Calculated properties

* Mn5CoNi in R3m: PET-OMat-S (machine-learned potential) lowest optical phonon at the zone centre (negative if imaginary) 63.35 cm⁻¹
* BaMgZn2 in R3m: PBEsol density of states within about 0.2 eV of the Fermi level 0.747 states/eV per atom, mean Fermi velocity 3.893 10⁵ m/s, shear modulus (Hill average) 16.09 GPa, Young's modulus (Hill average) 41.35 GPa, elastic constant C11 73.15 GPa, elastic constant C12 19.76 GPa
* C5H9NSe3S in P1: r²SCAN+D3(BJ) calculated smallest direct gap 1.960 eV
* Ta2WSiC4 in P3m1, +1.5% (0001) biaxial strain: r2SCAN strain normal to the (0001) plane -1.301 %
* C5H4Br2OS2 in C2/c: rVV10 calculated smallest direct gap 2.255 eV
* Ga2AlSb2P in Imm2: r2SCAN density 4.729 g/cm³, mean distance to the nearest neighbour 2.469 Å, lattice constant a 4.180 Å, lattice constant b 12.55 Å, lattice constant c 5.904 Å, mean distance from the Sb site to its 4 nearest neighbours 2.643 Å
* Nb5W4Co in P4/mmm, -3% biaxial strain in the (100) plane: PBEsol (remark: not the ground state; doubtful) volume 15.5 Å³/atom
* C8H10FNO in P-1: r²SCAN+D3(BJ) mean electron effective mass 2.94 m_e